First-principles data

- reaction Ru(C2H5)Cp(CO)2* → Ru(C2H4)Cp(CO)2* + H* on Ru(10-15) precovered with 11.8 H per nm², in-plane cell area 1.69 nm²: r²SCAN+rVV10//rev-vdW-DF2 (remark: the same calculation in rev-vdW-DF2 missed its lab check on clean surfaces' barriers; the barrier may be too high, as the path starts above the reactants' lowest state; it binds differently on the clean surface) E_TS(covered) − E_TS(clean), both relative to the gas phase 1.59 eV